First-principles data

| formula | space group | system | theory | remark | result |
|---|---|---|---|---|---|
| reaction Ru(CH2CHCH2)2(cod)(g) + 14 O2(g) → Ru(s) + 14 CO2(g) + 11 H2(g) | - | cod: 1,5-cyclooctadiene | optB88-vdW//rev-vdW-DF2 | this method missed its lab check, putting depositions too far uphill | electronic reaction energy -55.07 eV; reaction free energy with each gas at 1 bar (200 °C) -62.53 eV; reaction free energy with each gas at 1 bar (300 °C) -63.74 eV; reaction free energy with each gas at 1 bar (400 °C) -64.99 eV |
| EtOH adsorbed on bare RuO2(110) | - | associative (non-dissociative) adsorption at 0.85 nm⁻² | r²SCAN+rVV10 | the slab's magnetism is unchecked; the slab's magnetism is probably much exaggerated | shortest bond from adsorbate O to surface Ru 2.14 Å; shortest hydrogen bond (O-H···O, from the adsorbate's H to the acceptor) 1.87 Å; largest change in O-H bond length on adsorption 0.028 Å; largest change in C-O bond length on adsorption 0.024 Å; largest change in C-H bond length on adsorption 0.018 Å |
| monoclinic-phase HfO2(-111) without adsorbates | - | one impact of a neutral 25 eV Ar atom, incident along the normal, aimed at a point 0.1 Å from the highest Hf atom, on a line that passes 1.69 Å from O at the top and 0.10 Å from Hf 0.9 Å below the top, slab at 0 K | r²SCAN molecular dynamics | one trajectory, not a mean | greatest depth of the Ar (below the host's highest atom, negative above it) -0.60 Å; closest approach of the projectile to any Hf atom 1.57 Å; closest approach of the projectile to any O atom 2.03 Å; greatest recoil energy of any of the slab's O atoms 1.48 eV; greatest recoil energy of any of the slab's Hf atoms 11.03 eV |
| a-InGaZnO4 (cooling rate 270 K/ps) | - | In atom (with a share of the trapped electrons; neighbours O at 2.15, 2.20, 2.20 and 2.24 Å; nearest metal Zn at 2.83 Å; 1.75 Å from the defect) at an O vacancy (charge 0; the missing O was bonded to 1 In and 2 Zn; nearest metals Zn at 1.4 Å, In at 1.7 Å, Zn at 1.8 Å, In at 3.2 Å and Zn at 3.5 Å) | DFT (r2SCAN) | such values missed their lab check, which had only other elements; a learned potential made the glass; the structure isn't a minimum in HSE06 | quadrupole coupling C_Q of ¹¹⁵In 158 MHz; field-gradient asymmetry η 0.55 |
| (111)-oriented TiN with O on every N site of the next growth layer and H attached to one of every three such O atoms | - | Ga atom (bonded to 3 C, and to O of the surface) of intact adsorbed GaMe3, surface coverage 1.08 nm⁻² | PBEsol ΔSCF on r²SCAN+rVV10 geometries | not checked against measurements; an idealized termination; the hole is probably overscreened in this small cell | core-level Ga 2p3/2 binding-energy shift (relative to Ga bonded to 3 C in gaseous GaMe3, after adding the adsorbate-free surface's work function) -2.89 eV |
| gaseous Fe(CO)4(NCMe) | - | name: (acetonitrile)tetracarbonyliron | ωB97M-V//ωB97X-D3(BJ) | not checked against measurements; the double hybrid and the other functionals disagree | vertical ionization energy 7.05 eV; adiabatic electron affinity (the anion is in loosely held pieces) 1.51 eV |
| aqueous conversion of [WO2F2(OH)(H2O)]⁻ (distorted octahedral, singlet) to [WO2F2(OH)]⁻ (trigonal bipyramidal, singlet) | - | H₂O(l) used to balance the equation | ωB97M-V/SMD//B3LYP-D4 with no outer waters | not checked against measurements | standard Gibbs energy change at 25 °C 4.6 kJ/mol |
| (2×1) Si(100) with one fluorine atom chemisorbed on each atom of the surface dimers | - | etch step (*O)2(*SiF)SiF + HF(g) → (*O)(*SiF)SiF2 + *OH (HF breaking the Si-O back bond; O inserted in two of its back bonds), periodic slab with a lateral area of 1.18 nm² | r²SCAN+rVV10 | - | change in the cell's outward dipole (with the products adsorbed, from the surface before the step) 0.20 e Å |
| SiBr2CH3(a) → SiBrCH3(a) + Br(a) on the Si-terminated (111) face of TiSi2, Strukturbericht C54 | - | - | r²SCAN+rVV10//rev-vdW-DF2 | not checked against measurements | reaction energy (each species adsorbed separately) -0.12 eV |
| pseudomorphic Os overlayer on Cu(111) | - | - | RPBE | the same calculation in r2SCAN+rVV10 missed its lab check on wetting | energy per atom to add monolayer 1 from the unstrained bulk metal (negative if it wets) 1.00 eV; energy per atom to add monolayer 2 from the unstrained bulk metal 0.33 eV; energy per atom to add monolayer 3 from the unstrained bulk metal 0.35 eV; change in surface energy from the first monolayer, against the bulk metal 2.75 J/m²; binding energy per atom of the first monolayer against free atoms (positive if bound) 6.59 eV; energy per atom to bury the first monolayer under the substrate's top layer -0.04 eV |
| interstitial H in non-crystalline In-Zn oxide of metal ratio In:Zn = 1:3 | - | averaged across samples, EF at the CBM, relative to half the H2 energy | hybrid DFT (HSE06) | a learned potential made the glass; not checked against measurements | formation energy at the most stable site (charge +1) -1.35 eV; formation energy at the most stable site (charge -1, counting only the hydride at -1) 1.04 eV |
| the gas-phase reaction SiH3(NEt2) → SiH4 + EtN=CHMe | - | - | r²SCAN-D4//PBE0-D3(BJ) | not checked against measurements | reaction enthalpy at 298 K 109.5 kJ/mol |
| α-quartz silica | - | pair made of a boron dopant on a silicon site and a nitrogen dopant on an oxygen site, spin-1 center in the 0 charge state, symmetry close to C1 | hybrid DFT (HSE06) | such values missed their lab check; the ground state is unsure; HSE06, which gave the structure, may spread the hole too far; not corrected for spin contamination; values under 150 MHz may be the supercell's | zero-field splitting D (spin-spin part only) 49081 MHz; size of the zero-field splitting E (spin-spin part only) 133 MHz |
| gas-phase reaction MoCl4(NMe2) → MoCl4 + NMe2 | - | - | r²SCAN-D4//PBE0-D3(BJ) | not checked against measurements | bond dissociation enthalpy at 298 K 174.0 kJ/mol |
| theta-CuAl2 | I4/mcm | averaged over orientations, single crystal with fully diffuse surfaces | RPBE + a Boltzmann size-effect model | not checked against measurements; its bulk resistivity comes from a calculation that missed its lab check | thin-film resistivity at 295 K (5 nm thick) 12.7 μΩ cm; thin-film resistivity at 295 K (10 nm thick) 9.29 μΩ cm; thin-film resistivity at 295 K (20 nm thick) 7.42 μΩ cm; thin-film resistivity at 295 K (50 nm thick) 6.26 μΩ cm |
| fluorosilicate glass (SiOF) with 7% F (modelled as Si36F8O68) | - | reaction Si-O + HCl → Si-Cl + H-O of one molecule with one Si-O bond, at one 1.63 Å bond picked for a low transition state, with the attacked Si bonded to 4 O, and the leaving O to 2 Si at an angle of 132° to the bond | transition-state theory on r²SCAN+rVV10 | not checked against measurements; the glass is a bond-switching model; the highest of 2 saddles; rough, as the saddle's unstable mode wasn't resolved; no tunnelling or back reaction | log10 of the prefactor in s⁻¹ (including the zero-point term, 900 °C) 10.4 |